DFT results

r2SCAN on HSE06 geometries run on bixbyite In2O3 (Ia-3), Mo on In's site, charge +2, spin 1/2, on the In site with 6 O at a mean 2.19 Å, about C2 symmetry, nucleus: In with 6 O at 2.14 to 2.42 Å, 3.43 Å from the atom with the most spin, mean of 2 alike finished: ¹¹⁵In nuclear quadrupole coupling constant = 205 MHz, spin density integrated over the atom's Voronoi cell = 0.003 electrons